Computed values

compound, case, method, remark, ⁶⁷Zn quadrupole coupling C_Q (eQV_zz/h) [MHz]
amorphous InGaZnO4 of low density (5.24 g/cm³), "Zn atom (bonded to 3 O; to 4 O without the defect; 2.39 Å from the defect) at an O vacancy holding one H (charge -1; as H on metal; the missing O was bonded to 2 Ga and 1 Zn; nearest metals Ga at 1.8 Å, Ga at 1.9 Å, Zn at 2.4 Å, Zn at 3.1 Å and Zn at 3.3 Å)", LAK on r2SCAN geometries, "such values missed their lab check; a learned potential made the glass; metals trap two of the electrons, and in HSE06 such forms are almost never as stable as charge +1", 55.3